Compound; Space group; Method; Result
CsRb3Au2P2; Pm; r²SCAN+rVV10; atomic volume 31.2 Å^3/atom
KCeSiS4; P21; r²SCAN+rVV10 shifted to the HSE06 gap; "index of refraction at 589 nm almost perpendicular to the ab-plane 2.00; refractive index for 589 nm light polarised parallel to the b-axis 2.04; refractive index n at 4° from [100] (λ = 589 nm) 2.08"